DFT results

MnSr$_4$F$_{10}$ [I4/m, no. 87] by r²SCAN+U and HSE06 → total (electronic + ionic) dielectric constant 8.7